Calculated properties

| Crystal | Space group | System | Theory | Remark | Result |
|---|---|---|---|---|---|
| Sm2Co5B2 | Cmcm | - | r²SCAN | - | formation enthalpy -0.23 eV per atom |
| ordered AgAlTe0.5S1.5 | C2, No. 5 | - | r²SCAN | signs depend on the cell's orientation | electro-optic tensor element r61 -0.32 pm/V |
| Y2Ag3AuAl4 | P-4m2 | - | r²SCAN | - | electric field gradient Vzz at Au -9.26 ×10²¹ V/m²; quadrupole asymmetry parameter for gold 0.00; Au quadrupolar coupling constant CQ (absolute value) 122 MHz; position of the highest-frequency peak in the gold NQR spectrum 61.2 MHz |
| Ti2Fe2IrPdAl2 | P-4m2 | - | r²SCAN | - | electric field gradient Vzz at Ir -2.34 ×10²¹ V/m²; quadrupole asymmetry parameter for iridium 0.37 |
| Zn2NiV3O8 | C2, No. 5 | - | r2SCAN+U | - | square root of the per-axis mean-square displacement (MSD) of Zn at 0 K 0.041 Å; square root of the per-axis mean-square displacement (MSD) of Ni at 0 K 0.039 Å; square root of the per-axis mean-square displacement (MSD) of V at 0 K 0.039 Å; square root of the per-axis mean-square displacement (MSD) of O at 0 K 0.052 Å |
| Nb2NiRuSn2 | I-42d, No. 122 | C dopant on a Sn site | DD-RSH-CAM | - | charge-state transition level (+3/+4) referenced to the VBM 0.04 eV; charge-state transition level (+3/+4) under the CBM 0.25 eV |
| BaNiO2 | Cmcm, No. 63 | Ba self-interstitial, in the growth environment that most promotes this defect | r2SCAN with HSE06 band edges | further charges may be stable | ΔHf (EF = E_VBM + Eg/2) 4.72 eV |
| lithiowodginite (LiTa3O8) | - | W dopant on a Ta site, Wyckoff 4e, fractional coordinates (0, 0.67, 0.25), defect formation energy minimized over allowed chemical potentials | r2SCAN with HSE06 band edges | - | defect formation energy of the +1 charge state for EF at the valence band edge -3.08 eV; defect formation energy of the 0 charge state for EF at the valence band edge 0.72 eV; defect formation energy of the -1 charge state for EF at the valence band edge 4.88 eV; defect formation energy of the -2 charge state for EF at the valence band edge 9.57 eV |
| NiRhPt6 | P4/mmm | - | r2SCAN+SOC | - | MAE per unit volume -3.53 MJ/m³; magnetic anisotropy energy (MAE) -1.3 meV per magnetic atom |
| Mg2TiIr5B2 | P4/mbm, No. 127 | - | r2SCAN+SOC | The undoped crystal's own electrons and holes change the coefficient by 10 μV/K or more up to 10²¹ per cm³ at 300 K, up to 10²¹ at 600 K and up to 10²¹ at 900 K, and the second set's often at heavier doping and lower temperature too. Those values hang on the overlap, and on giving electrons and holes the same relaxation time. r2SCAN can close a real gap | undoped thermopower at 300 K with ∇T along a 1 uV/K; undoped thermopower at 600 K with ∇T along a 3 uV/K; undoped thermopower at 900 K with ∇T along a 5 uV/K |
| SrFe2AsP | I4mm, No. 107 | - | r2SCAN+SOC | - | orbital magnetic moment of iron with spins along [1 −1 0] 0.060 Bohr magnetons; μ_orb of Fe (spins ∥ c) 0.058 Bohr magnetons |
| potassium uranate | I4/mmm, No. 139 | Co dopant on a U site | r2SCAN with HSE06 band edges | - | charge-state transition level (+1/+2) referenced to the VBM 0.79 eV |
| ordered Ga1.5Al0.5O3 | R-3, No. 148 | Cl dopant on an O site, 18f site at (0.01, 0.7, 0.12), most favorable growth conditions for the defect | r2SCAN with HSE06 band edges | - | defect formation energy of the +1 charge state for EF at the valence band edge -0.62 eV |
| Sr3ZnPdO6 | R-3c, No. 167 | O vacancy | r2SCAN with HSE06 band edges | - | no. of unpaired electrons for defect charge -2 2 |
| Sc2Fe3Al | R-3m, No. 166 | - | r2SCAN+SOC | - | MAE per unit volume 0.54 MJ/m³; magnetic anisotropy energy (MAE) 0.10 meV per magnetic atom |
| Cs6InS4 | P63mc, No. 186 | - | r2SCAN+rVV10 | - | net spin moment 0.00 μ_B/atom |
| In4Se3 | Pnnm | - | r2SCAN+rVV10 and r2SCAN | - | polaron effective mass mp* (holes) 0.36 m₀ |
| Ca2Pd3AuGa4 | P-4m2 | - | r²SCAN | - | Au quadrupolar coupling constant CQ (absolute value) 151 MHz; position of the highest-frequency peak in the gold NQR spectrum 75.4 MHz |
| Mg3Rh2IrSn3 | P-62m | - | r²SCAN | - | electric field gradient Vzz at Ir 24.8 ×10²¹ V/m²; quadrupole asymmetry parameter for iridium 0.00; Ir quadrupolar coupling constant CQ (absolute value) 489 MHz; position of the highest-frequency peak in the iridium NQR spectrum 245 MHz |
| CuS2(100)/Pb2ZrTiO6(110) [perovskite (100)] contact | - | - | r2SCAN+rVV10 with HSE06 band edges | this method failed a lab check: a barrier's change between two metals on one substrate | n-type Schottky barrier height 2.77 eV |
| Sr2Au6Al | Fm-3m, No. 225 | - | r²SCAN | - | electric field gradient Vzz at Au -14.2 ×10²¹ V/m²; quadrupole asymmetry parameter for gold 0.00; Au quadrupolar coupling constant CQ (absolute value) 188 MHz; position of the highest-frequency peak in the gold NQR spectrum 94.0 MHz |
| Cs2Pt3Se4 | Fmmm | holes | HSE06+SOC | - | absolute Seebeck coefficient S(T = 600 K) at doping level N = 1e+18 cm⁻³ 602 uV/K; absolute Seebeck coefficient S(T = 600 K) at doping level N = 1e+19 cm⁻³ 405 uV/K; absolute Seebeck coefficient S(T = 600 K) at doping level N = 1e+20 cm⁻³ 221 uV/K; absolute Seebeck coefficient S(T = 600 K) at doping level N = 1e+21 cm⁻³ 99 uV/K |
| CaMg2Ir | Pnma, No. 62 | Ir-193 Mossbauer data | r²SCAN | - | Ir Mössbauer ΔEQ 1.64 mm/s; electric field gradient Vzz at Ir 10.4 ×10²¹ V/m²; quadrupole asymmetry parameter for iridium 0.33 |
| beta-NaFeO2-type magnesium tin nitride | - | Co dopant on a Sn site | r2SCAN with HSE06 band edges | - | charge-state transition level (+1/+2) referenced to the VBM 0.17 eV; charge-state transition level (-1/0) under the CBM 0.43 eV |
| ScAuSi | P63mc, No. 186 | - | r²SCAN | - | electric field gradient Vzz at Au 8.04 ×10²¹ V/m²; quadrupole asymmetry parameter for gold 0.00; Au quadrupolar coupling constant CQ (absolute value) 106 MHz; position of the highest-frequency peak in the gold NQR spectrum 53.2 MHz |
| Ba2As | Cmce, No. 64 | - | r2SCAN+rVV10 | - | As quadrupolar coupling constant CQ (absolute value) 20.4 MHz; position of the highest-frequency peak in the arsenic NQR spectrum 10.2 MHz |
| Hf4Fe2Sn5 | P2/m | - | r2SCAN+SOC | - | orbital moment μL of Fe for spins parallel to [0.54 0 1] 0.059 Bohr magnetons; orbital moment μL of Fe for spins parallel to [1 0 −0.32] 0.039 Bohr magnetons |
| Zn4B6O13 | I-43m, No. 217 | C dopant on an O site, at (0, 0, 0) on Wyckoff site 2a, growth optimized to form this defect | r2SCAN with HSE06 band edges | - | defect formation energy of the +3 charge state for EF at the valence band edge -0.86 eV |
| Ba3CdRe2O9 | P-3m1, No. 164 | - | r2SCAN shifted to the HSE06 gap | - | linear absorption coefficient (direct transitions, 589 nm) 39 per μm |
| Cs4IrO6 | R-3c, No. 167 | - | r²SCAN | - | spin-wave stiffness 262 meV Å²; exchange stiffness A 0.43 pJ/m |
| a-Mn–Sc–Co–P (47 at.% Mn, 15 at.% Sc, 14 at.% Co and 24 at.% P) | - | - | r²SCAN | a learned potential made the glass | harmonic cV at 500 K 0.499 kJ/(kg K); harmonic cV at 600 K 0.505 kJ/(kg K) |
| TiMn5Al4 | P4/mmm, No. 123 | - | r2SCAN+SOC | - | MAE per unit volume 0.017 MJ/m³; magnetic anisotropy energy (MAE) 0.0031 meV per magnetic atom; magnetocrystalline anisotropy field μ₀H_A 0.037 T; magnetic hardness parameter 0.13; theoretical limit of the magnetic energy product (BH)_max 34 kJ/m³ |